Calculated properties

| formula | symmetry | case | theory | result |
|---|---|---|---|---|
| In3Ga2As5 | C2 | - | DFT (r2SCAN) | mean distance from the As site to its 4 nearest neighbours 2.570 Å |
| SrAg3Al2 | P6/mmm, hexagonal | uniaxial strain ε = -1.5% along [0001] | hybrid DFT (HSE06) | volume 20.9 Å³/atom |